Simulation summary

Formula; Symmetry; Theory; Remark; Mixing enthalpy with respect to R3 ScBiAl2O6 and R3 ScBiGa2O6 [meV atom⁻¹]
GaAlBiScO6; R3; WC; doubtful: it includes the strain energy of another functional's geometry; 8.591